Calculated properties

Crystal; Symmetry; Case; Functional; Average outward breathing displacement of the defect's nearest neighbours [Å]; Maximum displacement of a host atom from its unrelaxed position [Å]
tetragonal InLa2Pd4Zn3; P-4m2; neutral lanthanum on the palladium site (La_Pd) (site 1 of 3), calculated in a cell of 30 atoms; r2SCAN meta-GGA; 0.297; 0.364
hexagonal Br3Cl3Ti2; P-62m; neutral vacant titanium site (Va_Ti), calculated in a cell of 24 atoms; r2SCAN+D3(BJ); 0.015; 0.408
orthorhombic CdPbSe4Sn2; Pmmm; neutral cadmium on the tin site (Cd_Sn), calculated in a cell of 32 atoms; r2SCAN meta-GGA; -0.086; 0.132
Hf4ZnInN2; P-6m2; neutral Hf vacancy (site 2 of 2), 32-atom cell; r2SCAN meta-GGA; 0.124; 0.125
cubic InRh7; Fm-3m; neutral vacant rhodium site (Va_Rh) (next to 12 Rh), calculated in a cell of 32 atoms; r2SCAN meta-GGA; 0.005; 0.005
hexagonal MoN2Zr; P-6m2; neutral vacant nitrogen site (Va_N) (next to 2 Mo and 3 Zr), calculated in a cell of 32 atoms; r2SCAN meta-GGA; -0.062; 0.118
cubic AlCoFeNi; F-43m; neutral aluminum on the iron site (Al_Fe), calculated in a cell of 32 atoms; r2SCAN meta-GGA; 0.016; 0.023
tetragonal CoFeNi2; P4/mmm; neutral iron on the nickel site (Fe_Ni), calculated in a cell of 32 atoms; r2SCAN meta-GGA; 0.021; 0.058
Ti3N; P6322; neutral Ti vacancy, 24-atom cell; r2SCAN meta-GGA; 0.013; 0.114
monoclinic Cd3Mg2Te6Zn; Cm; neutral zinc on the magnesium site (Zn_Mg) (site 2 of 2), calculated in a cell of 36 atoms; r2SCAN meta-GGA; -0.113; 0.118
HfZrPtTe6; P3m1; neutral Zr vacancy, 36-atom cell; r2SCAN+D3(BJ); -0.051; 0.273
trigonal Mo2S5Te3W2; P3m1; neutral sulfur on the tellurium site (S_Te) (site 2 of 3), calculated in a cell of 48 atoms; r2SCAN+rVV10; -0.054; 0.054
tetragonal AsCu3Te4; I-42m; neutral vacant arsenic site (Va_As), calculated in a cell of 32 atoms; r2SCAN meta-GGA; -0.175; 0.181
orthorhombic CNaNpO5; Pmn21; neutral vacant oxygen site (Va_O) (site 4 of 4), calculated in a cell of 32 atoms; DFT (PBEsol); -0.121; 0.123
cubic Al2CNSc6; Fm-3m; neutral scandium on the aluminum site (Sc_Al), calculated in a cell of 40 atoms; r2SCAN meta-GGA; 0.046; 0.049
tetragonal Ge3Ni4SiY2; P-4m2; neutral vacant nickel site (Va_Ni) (site 1 of 3), calculated in a cell of 30 atoms; r2SCAN meta-GGA; -0.068; 0.091
tetragonal Al5Co4V; P4/mmm; neutral vacant cobalt site (Va_Co) (site 2 of 2), calculated in a cell of 40 atoms; r2SCAN meta-GGA; -0.051; 0.059
triclinic C4HfNb5; P-1; neutral hafnium on the niobium site (Hf_Nb) (site 1 of 3), calculated in a cell of 30 atoms; r2SCAN meta-GGA; 0.031; 0.032
hexagonal Ag2Sn; P-62m; neutral vacant silver site (Va_Ag) (13-fold site), calculated in a cell of 27 atoms; r2SCAN meta-GGA; 0.011; 0.247
triclinic O5Se2Tl2; P1; neutral vacant oxygen site (Va_O) (site 2 of 5), calculated in a cell of 27 atoms; HSE06 hybrid DFT; -0.275; 0.931
Ga2Al; P4/mmm; neutral Ga-on-Al antisite, 54-atom cell; r2SCAN meta-GGA; 0.024; 0.034
ZrPd3; Pm-3m; neutral Pd-on-Zr antisite, 32-atom cell; r2SCAN meta-GGA; 0.008; 0.008
cubic Co3Sn7; Im-3m; neutral vacant tin site (Va_Sn) (7-fold site), calculated in a cell of 40 atoms; r2SCAN meta-GGA; -0.199; 0.520
tetragonal CoIrRu; I4mm; neutral cobalt on the ruthenium site (Co_Ru), calculated in a cell of 27 atoms; DFT (PBEsol); -0.009; 0.014